According to PBEsol+D3(BJ), Al2Ga2N2PAs in Amm2, orthorhombic (1/1 SL) has a theoretical bandgap of 0.00 eV. According to r²SCAN-L, Zn4Ga2MgAl in C2/m, monoclinic (1/1 SL) has a theoretical bandgap of 0.00 eV. According to HSE06 hybrid DFT, rock salt zinc telluride in Fm-3m, cubic has a theoretical bandgap of 0.00 eV. Experiment gives ZnTe (F-43m) a band gap of 2.26 eV (298 K). According to MS-B86bl, LiNbO3-type zinc tin trioxide in R3c, rhombohedral has a theoretical bandgap of 1.62 eV. When ZnSnO3 (R3c) is measured, the band gap is 3.4 eV. At the DD-r²SCANH level, Sr3MgSe2S2 in P4mm, tetragonal (4/4 SL) shows a theoretical bandgap of 3.51 eV. According to PBEsol+DMFT, Hf2ZrTiC2Si2 in Pm, monoclinic (1/1 SL) has a theoretical bandgap of 0.00 eV. According to GAM, HfZrTi2Ir2 in Pmma (2 + 2 superlattice) has a theoretical bandgap of 0.00 eV. At the GW (G0W0 from r²SCAN) level, a sheet of Ca2In2S5 (bilayer, parallel stacking, S over In) shows a theoretical bandgap of 2.35 eV.